Calculated properties

* TiNbAl (P6₃/mmc, #194): r2SCAN atomic volume 16.7 Å³/atom
* Ni₁₂SnB₅ (Immm, #71): r2SCAN number of electrons in occupied 3d states per Ni atom 8.8, band center ε_3d − EF of occupied Ni states -2.27 eV, number of electrons in occupied 5s states per Sn atom 1.4, band center ε_5s − EF of occupied Sn states -9.27 eV, number of electrons in occupied 5p states per Sn atom 3.1, band center ε_5p − EF of occupied Sn states -4.78 eV